First-principles data

rev-vdW-DF2 gives the reaction Si3H8* → SiH3SiH2* + SiH3* on Si-terminated MnP-type RhSi(011) (axes b < a < c) precovered with 4.4 PF3 per nm² (supercell area of 1.58 nm²) (remark: this method missed its lab check on clean surfaces' barriers; it may split as it lands; only an estimate, as no saddle converged) an energy barrier for the surface reaction from the adsorbed initial state of 0.65 eV.

optB88-vdW//rev-vdW-DF2 gives the loss of one Cl atom from adsorbed Si₂Cl₆ to the Co/Si-terminated CoSi₂(110) surface, leaving SiCl₂SiCl₃* and Cl* (remark: the same calculation in rev-vdW-DF2 missed its lab check; DFT didn't follow the whole path) an energy barrier for the surface reaction from the adsorbed initial state of 0.42 eV and an ETS − E(gas-phase reactant) of -0.33 eV.